At the HSE06 on r²SCAN geometries level, an O atom (bonded to 2 In and 2 Zn; 3.40 Å from the defect) at an O vacancy (charge +2; the missing O was bonded to 2 In and 1 Ga; nearest metals In at 2.5 Å, Ga at 3.0 Å, In at 3.0 Å, Zn at 3.1 Å and In at 3.3 Å) in low-density amorphous InGaZnO4 (5.53 g/cm³) (remark: such values missed their lab check; a learned potential made the glass) shows a ¹⁷O QCC (C_Q) of 2.42 MHz.